Computed values

formula, symmetry, theory, calculated band gap Eg [eV]
ordered In₀.₅Ga₀.₅As₀.₅P₀.₅, R3m, HSE06 hybrid DFT, 1.11
Cd₂CuF₅, Cmcm, r2SCAN0, 2.72
RuTi₅, C2/m, r2SCAN meta-GGA, 0.00
Au₅Mn₃, C2/m, r2SCAN meta-GGA, 0.00
HgSe₃Zn₂, Cc, r2SCANh, 1.42
AlB₂BiO₆, C2, r2SCAN0, 6.72
Al₃CrO₆, R3, HSE06 hybrid DFT, 5.63
AgAlBe₂Te₄, I4̄2m, HSE06+D3, 2.33